{"compound": "MoSi6W2", "space_group": "C222, #21", "system": "-1.2% (100) biaxial strain", "method": "PBEsol", "energy relative to the unstrained structure [meV atom⁻¹]": 6.703, "average in-plane stress (tensile positive) [GPa]": -6.781}
{"compound": "C5Si4Sn", "space_group": "P3m1, #156", "system": "ε_[1-100] = -2%, uniaxial", "method": "GFN1-xTB (tight binding)", "remark": "doubtful", "effective mass of electrons [m_0]": 0.69}
{"compound": "C7Si6Sn", "space_group": "R3m, #160", "method": "GFN1-xTB (tight binding)", "calculated band gap [eV]": 1.92}
{"compound": "MoNbTe4", "space_group": "P-6m2, #187", "system": "+2.4% (0001) biaxial strain", "method": "rev-vdW-DF2", "length of lattice vector a [Å]": 3.690, "unit-cell edge length c [Å]": 13.63, "ρ [g/cm^3]": 7.226, "mean nearest-neighbour (NN) spacing [Å]": 2.784, "smallest first-neighbour distance of niobium [Å]": 2.807, "longest Nb bond length in the first coordination shell [Å]": 2.807}
{"compound": "BiCl6Sb", "system": "isolated sheet", "method": "PBE", "ionization potential [eV]": 7.13}
{"compound": "Sn2SeTe", "system": "sheet", "method": "LDA", "directionally averaged hole effective mass (harmonic mean) [m_0]": 0.096}
{"compound": "WTiMoS6", "system": "sheet, -1% uniaxial strain in its plane, at right angles to a shortest lattice vector", "method": "CHGNet 0.3.0 (machine-learned potential)", "energy relative to the unstrained structure [meV atom⁻¹]": 0.595, "uniaxial stress (tension positive) [N/m]": -0.656}
{"compound": "zinc", "space_group": "R-3m, #166", "method": "PBEsol", "remark": "doubtful", "Fermi velocity averaged over the Fermi surface [10⁵ m/s]": 13.39}
{"compound": "CHf3N2", "space_group": "P2/m, #10", "system": "+1% (100) biaxial strain", "method": "r2SCAN", "density of electronic states g(E) within roughly 0.4 eV on either side of the Fermi level [states/eV per atom]": 0.246, "energy relative to the unstrained structure [meV atom⁻¹]": 4.180, "average in-plane stress (tensile positive) [GPa]": 5.777}
{"compound": "CdZnTe2", "space_group": "P3m1", "method": "PET-OMAD-S+D3(BJ) (machine-learned potential)", "average volume per atom [Å³ per atom]": 29.9}
{"compound": "Pb3ZrTi2O9", "space_group": "Cmmm", "system": "at 6 GPa", "method": "PBEsol", "calculated band gap [eV]": 1.99}
{"compound": "H4N2SeZn", "space_group": "P2_1, #4", "system": "lattice parameters set to ZnN2H4Te values", "method": "LDA", "calculated band gap [eV]": 2.00}